Simulation summary

Within r²SCAN, an ordered alloy with O on 1 of 8 N sites in AlN (P63mc) (wurtzite structure, neutral Al8N7O cell of symmetry Cm, in shear on (10-10) along [-12-10], other stresses relaxed) (remark: the cell distorts with no load, and only one orientation of that was followed) is found to have a total magnetic moment per 16-atom cell at 0% shear strain of 0.99 μ_B, a total magnetic moment per 16-atom cell at 1.4% shear strain of 1 μ_B, a total magnetic moment per 16-atom cell at 3.5% shear strain of 1 μ_B, a total magnetic moment per 16-atom cell at 7% shear strain of 1 μ_B, a total magnetic moment per 16-atom cell at 10.5% shear strain of 1 μ_B and a total magnetic moment per 16-atom cell at 14% shear strain of 1 μ_B.